Computed values

HCOO adsorbed on the Ru(10-15) surface at an ethylbenzene precoverage of 1.8 nm⁻² (1.69 nm² cell, PhEt: ethylbenzene) was studied in rev-vdW-DF2, where its shortest O-Ru distance (adsorbate O, surface Ru) equals 2.10 Å, its O-C bond length of the adsorbed species equals 1.27 Å and its C-H bond length of the adsorbed species equals 1.11 Å.